Simulation summary

crystal; system; theory; remark; defect level E(+2/+1) − Ev, hydrostatic strain with ΔV/V₀ = +1.5% [eV]; ε(+2/+1) − E_VBM at +2% biaxial (001) strain [eV]
low quartz (silica); sulfur atom occupying an oxygen lattice site neighboring a phosphorus atom occupying a silicon lattice site, in its lowest form at each charge; hybrid DFT (HSE06); "the pair may not be bound; the supercell may bias an open shell's anisotropy; a charge isn't stable at this strain; not checked against measurements"; -0.001; -0.081